{"formula": "aqueous Si-Si bond oxidation reaction SiF3-SiH2SiH3 + H2O2 (cluster model of silicon)", "case": "3 further explicit waters, etchant at 1 mol/L, multistep oxidation", "xc": "ωB97M-V/SMD//B3LYP-D4", "remark": "this method missed its lab check", "gas-phase electronic component of the free-energy barrier at 25 °C [kJ/mol]": -15.8, "continuum solvation component of the Gibbs free energy barrier at 25 °C [kJ/mol]": 18.6, "ZPE part of the Gibbs barrier (25 °C) [kJ/mol]": 1.1, "finite-temperature enthalpy correction to the Gibbs free energy barrier (without ZPVE) at 25 °C [kJ/mol]": -1.4, "−TΔ‡S (25 °C) [kJ/mol]": 56.1}
{"formula": "amorphous mixed oxide of indium, gallium and zinc in the atomic proportions 1:2:1", "case": "Ga atom (bonded to 4 O; 3.88 Å from the defect) at interstitial H (charge -1; as H on metal; nearest metals In at 1.7 Å, Ga at 2.5 Å, Ga at 3.1 Å, Ga at 3.1 Å and In at 3.2 Å)", "xc": "r2SCAN", "remark": "such values missed their lab check; a learned potential made the glass; usually not the lowest form at this charge", "⁷¹Ga quadrupole coupling constant (C_Q) [MHz]": 10.0, "EFG asymmetry parameter η": 0.22}
{"formula": "reaction HI* → H* + I* on Ir(111) precovered with 2.5 Me-amd per nm²", "case": "1.61 nm² cell, Me-amd: N,N'-dimethylacetamidinate", "xc": "RPBE//rev-vdW-DF2", "remark": "the saddle is mainly another motion than the bond's breaking", "activation energy from the adsorbed reactant [eV]": 0.23, "reverse barrier referenced to the products adsorbed separately [eV]": 1.64}
{"formula": "Si diffusion along the coincidence interface of Mo(110) with Si-terminated 3C-SiC(111)", "case": "matched at 6:5 surface cells, rotated by 19.5°, SiC strained by 2.3% and 0.2%", "xc": "PBEsol", "remark": "the same calculation in r2SCAN missed its lab check; an idealized interface", "substitutional silicon energy relative to the most stable silicon state there [eV]": 0.00}
{"formula": "amorphous In-Ga-Zn oxide (In:Ga:Zn = 2:1:1)", "case": "O atom (bonded to 3 In and 1 Ga; 2.41 Å from the defect) at an O vacancy holding one H (charge -1; as H on metal; the missing O was bonded to 1 In, 1 Ga and 1 Zn; nearest metals Ga at 1.5 Å, In at 1.9 Å, Zn at 2.4 Å, Ga at 3.4 Å and Ga at 3.6 Å)", "xc": "LAK on r2SCAN geometries", "remark": "such values missed their lab check; a learned potential made the glass; it may ionize in a larger cell; metals trap two of the electrons, and in HSE06 such forms are almost never as stable as charge +1", "C_Q (e²qQ/h) of ¹⁷O [MHz]": 1.92}
{"formula": "Ge(100)-p(2×2) (clean, buckled dimers)", "case": "C atom (in C2H6N; bonded to 3 H and N; one of 2 alike) of the adsorbed product of the step Ta(NMe2)5 → Ta(NMe2)4* + NMe2*, coverage 0.78 per nm²", "xc": "PBEsol ΔSCF on r2SCAN+rVV10 geometries", "remark": "not checked against measurements; the product may have lower forms", "core-level C 1s binding-energy shift relative to C bonded to 3 H and N in gaseous Ta(NMe2)5 [eV]": -0.38}
{"formula": "a 3-atom Mg cluster on β-Si3N4(10-10) with 4.5 NH2 and 4.5 NH per nm²", "case": "lowest form found, unreacted with the surface", "xc": "rev-vdW-DF2", "remark": "the same calculation in r2SCAN+rVV10 missed its lab check; the flat form isn't level", "cluster binding energy per atom vs. separated adatoms on the surface (positive = bound) [eV]": 0.26, "adatom detachment energy (one atom, final state an isolated adatom) [eV]": 0.61, "excess energy per atom relative to the bulk metal [eV]": 0.84, "binding energy per atom relative to free atoms (positive = bound) [eV]": 0.53}
{"formula": "zincblende SiGe", "case": "Ni dopant on a Si site (Ni_Si), an ordered alloy, charge -2, spin 1, about C3v symmetry, nucleus: Ge with 1 Ni at 2.33 Å and 3 Si at 2.37 Å, 2.33 Å from the atom with the most spin", "xc": "PBEsol on HSE06 geometries", "remark": "not a gapped ground state in this method; rough, as it's sensitive to the k-mesh; the isotropic part lacks core polarization", "isotropic ⁷³Ge hyperfine constant [MHz]": -8.70, "⁷³Ge anisotropic hf coupling A_aniso (A∥ = A_iso + 2A_aniso) [MHz]": -1.84}
{"formula": "monoclinic hafnium(IV) oxide", "sg": "P21/c, monoclinic", "case": "In dopant on a Hf site complexed with an In dopant on a Hf site (In_Hf–In_Hf), charge -1, spin 1/2, about C1 symmetry, nucleus: O with 3 Hf at 2.04 to 2.15 Å, 2.74 Å from the atom with the most spin", "xc": "HSE06", "remark": "this charge is never the stable one", "isotropic part of the ¹⁷O hyperfine tensor [MHz]": -9.79, "electron–nuclear dipolar coupling constant T for ¹⁷O (A∥ = A_iso + 2T) [MHz]": -8.86, "eQV_zz/h at the ¹⁷O nucleus [MHz]": -1.22, "EFG asymmetry parameter η": 0.71, "integrated spin magnetization in the atom's Voronoi volume [electrons]": 0.050, "l = 0 projected spin population in the atom's PAW sphere [electrons]": 0.002}
{"formula": "SiClF* → SiCl* + F* on Co/Si-terminated CoSi2(110)", "xc": "rev-vdW-DF2", "remark": "this method missed its lab check", "activation energy from the adsorbed reactant [eV]": 0.65}
{"formula": "bare α-Al2O3(0001)", "case": "reaction Si2Cl6 → SiCl3* + SiCl3* (dissociative adsorption; SiCl3 = trichlorosilyl), 1.37 nm² cell", "xc": "r2SCAN+rVV10", "remark": "not checked against measurements", "ΔE_ads before reaction (negative if bound) [eV]": -1.01, "E_rxn (product vs. separated reactants) [eV]": -2.43}
{"formula": "reaction Ti(CH3CH(CH3)O)4(g) + Al(C2H5)3(g) → TiAl(s) + 15/4 CH3CH(CH3)OH(g) + 1/4 CH3CHCH2(g) + 23/8 C2H4(g) + 1/4 CO(g)", "xc": "r2SCAN+rVV10//rev-vdW-DF2", "remark": "this method missed its lab check, putting depositions too far uphill", "electronic energy of reaction [eV]": 7.12, "Gibbs free energy change at 200 °C for gaseous reactants and products each at 1 bar [eV]": 3.36, "Gibbs free energy change at 300 °C for gaseous reactants and products each at 1 bar [eV]": 2.63, "Gibbs free energy change at 400 °C for gaseous reactants and products each at 1 bar [eV]": 1.92}
{"formula": "interstitial H near the interface of SiO2 on relaxed Si0.25Ge0.75(001)", "case": "1.5 Å into the amorphous SiO2 from interface 2, bonded to 1 O at charge +1, bonded to 1 Si at charge -1", "xc": "HISS", "remark": "one site in one model; shallow levels aren't counted; the H stays a proton, with its electrons on the stack's own atoms; its depth differs with its charge", "equilibrium charge state with EF = E_VBM of Si0.25Ge0.75 [e]": 1, "stable charge q at the Si0.25Ge0.75 conduction-band edge Fermi level position [e]": -1}
{"formula": "HfF4 (-111)", "case": "reaction Hf(OCH3)3* + F* + CH3OH(g) → Hf(OCH3)4* + HF(g) at a top Hf atom (originally bonded to 6 F), 1.78 nm² cell", "xc": "RPBE//r2SCAN+rVV10", "remark": "not checked against measurements; a state may be metastable", "ΔE of ligand uptake [eV]": 0.93}
{"formula": "a free-standing (110) film of 10 cation layers cut from rock salt (Fm-3m) GaN", "case": "2×2 cell, with 3 H2O taken up on each face per 50 Å² cell", "xc": "r2SCAN+rVV10", "remark": "not checked against measurements; the film's outer layers changed phase", "cation interlayer relaxation Δd_1,2 vs. bulk (counted from the surface inward, top and bottom averaged) [%]": 27.1, "cation interlayer relaxation Δd_2,3 vs. bulk (counted from the surface inward, top and bottom averaged) [%]": -1.8, "cation interlayer relaxation Δd_3,4 vs. bulk (counted from the surface inward, top and bottom averaged) [%]": 3.4, "cation interlayer relaxation Δd_4,5 vs. bulk (counted from the surface inward, top and bottom averaged) [%]": -1.8, "cation interlayer relaxation Δd_5,6 vs. bulk (counted from the surface inward, top and bottom averaged) [%]": 1.4}
{"formula": "gaseous Ge(O)Me", "case": "name: methyloxogermanium", "xc": "binary-encounter-Bethe (BEB) theory on G0W0 levels//ωB97X-D3(BJ)", "remark": "this method missed its lab check", "maximum total EI cross section [Å²]": 8.41}